Q: What does SCAN give for AlGaInSb₃ (space group Cm, no. 8)?
A: The calculated band gap is 0.28 eV.